Calculated properties

We ran PBEsol + Boltzmann transport with a constant mean free path on ZrNiSb (No. 62) (r²SCAN geometry, b < a < c setting) (remark: the same calculation in r2SCAN missed its lab check) and found that its ordinary low-field Hall coefficient RH for B ∥ a at 295 K (negative for electrons) is 5.45 ×10⁻¹⁰ m³/C, its initial slope dρ_H/dB of the ordinary Hall resistivity for B ∥ b at 295 K (negative if electron-like) is 3.55 ×10⁻¹⁰ m³/C, its ordinary Hall coefficient R0 in the low-field limit (T = 295 K, H ∥ c, negative for electrons) is 2.13 ×10⁻¹⁰ m³/C and its directional mean of the ordinary Hall coefficient for ωcτ ≪ 1 at 295 K (RH < 0 for electrons) is 3.71 ×10⁻¹⁰ m³/C.

When adsorbed [Mo(acac)2] on the (321) surface of molybdenum (acac: acetylacetonate) is calculated with rev-vdW-DF2 (remark: this method missed its lab check), the energy of formation from Mo(s), CH4(g), H2O(g) and H2(g) is 5.10 eV.

When an N vacancy in a TiN(001)-electrode stack of amorphous ZrO2 holding 5.2 more O per nm² (at interface 1, in the electrode monolayer next to the oxide, with 5 Ti–defect bonds, 8.6×10¹³ cm⁻²) is calculated with LAK (remark: one site in one model; the defect moves or rebonds away from this site; includes another atom's leaving its site; includes a wider rearrangement of the stack; not checked against measurements), the defect formation energy for electrons exchanged with the electrode Fermi level, with respect to N2 molecules is -1.08 eV.

We ran r2SCAN meta-GGA on hydrogen trapped by the silicon vacancy in TiSi2 (No. 63) (lowest-energy Si site, H coordinated by 3 Ti and 3 Si) (remark: rough, from a coarse k-mesh) and found that its relaxation volume is -3.7 Å^3.